Simulation summary

At the LDA level, CaMgAgAlS4 (space group I-4, tetragonal) shows a harmonic mean of the directional hole effective masses of 1.819 m₀.

According to PET-OMAD-S (machine-learned potential), the Ba-Ca-Pd-Ga compound BaCaPdGa (space group R3m, rhombohedral) has a Voigt–Reuss–Hill shear modulus of 6.29 GPa, a polycrystalline Young's modulus (Hill) of 17.56 GPa, a C11 of 54.22 GPa, a C12 of 37.43 GPa, a C13 of 18.69 GPa and a C33 of 26.10 GPa.

At the HSE06 level, β-Pt2Si shows a density of states within about 0.2 eV of the Fermi energy of 0.148 states/eV per atom.

According to r²SCAN, half-Heusler MnCoTe has a density of states within about 0.2 eV of the Fermi energy of 0.423 states/eV per atom, an average Fermi velocity of 4.702 10⁵ m/s, a spin polarization around the Fermi energy of 97.36 % and a maximum site-projected spin moment of 3.853 μB.

According to r²SCAN, Ba2CaScSb2 (barium calcium scandium antimonide) (space group P-4m2, tetragonal) has a volume per atom of 35 Å3/atom.

According to LMBJ, Mg3Zn4S5Se2 (space group R3m, rhombohedral) has a calculated Eg (direct) of 3.388 eV.

According to PBEsol, RbPtO6Cl (space group P312) (-1% uniaxial strain along [0001]) has a volume per atom of 14 Å3/atom.

At the PET-OMAD-S (machine-learned potential) level, Cd2Hg2ZnSe5 (cadmium mercury zinc selenide) (space group Cm, monoclinic) (+1.5% isotropic strain within the (001) plane) shows a volume per atom of 27 Å3/atom.

At the r²SCAN level, Cs2PdBr4 (cesium palladium bromide) (space group I4/mmm, tetragonal) (cell parameters taken from Rb2PdBr4) (remark: without LO-TO splitting) shows a maximum zone-center phonon frequency (no LO-TO splitting) of 244 1/cm.

According to PBEsol, Pd3PtAg2S6 (palladium platinum silver sulfide) (space group P-3m1, trigonal) (under 8 GPa pressure) has a lowest zone-center optical phonon frequency (negative if imaginary) of 77.37 1/cm.

At the PBEsol level, the Ti-Mo-W-Al compound Ti3MoWAl (space group I4/mmm, tetragonal) shows a polycrystalline longitudinal sound velocity of 5.450 km s⁻¹, a transverse sound velocity vt of the polycrystalline aggregate of 2.694 km s⁻¹ and a Debye temperature (elastic) of 359.8 K.

According to PBEsol, Ag2ZnSiSTe3 (space group Cm) has a bulk modulus of 53 GPa.

At the AFQMC level, zinc-blende CdTe (space group F-43m) shows a bulk modulus of 46 GPa. Experimentally, CdTe (F-43m) has a bulk modulus of 42 GPa (zincblende).

According to LDA, Mg2CaI6 (space group C2/m) has a harmonic mean of the directional hole effective masses of 0.556 m₀.

At the r²SCAN level, Ge5SSe2Te2 (space group R3m, rhombohedral) (+1% isotropic strain within the (0001) plane) (remark: without LO-TO splitting) shows a maximum zone-center phonon frequency (no LO-TO splitting) of 237 1/cm.

At the HSE06 level, AlB3P4 (space group Cm) (+1.6% biaxial strain in the (010) plane) shows a calculated Eg (direct) of 1.478 eV.

According to r²SCAN, GeS2 (space group Fdd2) has a static k value of 6.

According to r²SCAN, the V-Ru-Zn compound V2Ru3Zn (space group P4/mmm, tetragonal) has an a-axis length of 2.991 Å, a c-axis lattice parameter of 8.963 Å, a mass per unit volume of 9.745 g cm⁻³, a mean nearest-neighbour (NN) spacing of 2.543 Å, a shortest Zn–neighbor distance in the first coordination shell of 2.648 Å and a maximum distance from Zn to its first-shell neighbors of 2.991 Å.

According to r²SCAN, NaAlZrO4 (sodium aluminum zirconium oxide) (space group I-4, tetragonal) has a mass per unit volume of 2.994 g cm⁻³, a mean nearest-neighbour (NN) spacing of 1.877 Å, an a-axis length of 5.270 Å, a c-axis lattice parameter of 8.194 Å and an average Zr-site bond length (4 nearest neighbors) of 1.968 Å.

According to r²SCAN, the Ru-Ir compound RuIr3 (space group P-6m2, hexagonal) has a calculated electronic band gap of 0.0 eV.

At the PET-OMat-S+D3(BJ) (machine-learned potential) level, GaPSiS (space group P3m1, trigonal) shows a lowest zone-center optical phonon frequency (negative if imaginary) of 80.28 1/cm.

According to r²SCAN, Y2Cu2Te3S (space group Cm, monoclinic) has a volume per atom of 26 Å3/atom.

According to r2SCAN0+SOC, Ga5PAsSb3 (space group R3m) (+1.6% biaxial strain in the (10-10) plane, other dimensions held) has a strain energy Es of 6.791 meV per atom and an average in-plane stress (tensile positive) of 2.573 GPa.

At the r²SCAN level, Ba4RhAsBrCl (space group P2/m) (-1% uniaxial strain along [010]) shows a volume per atom of 36 Å3/atom.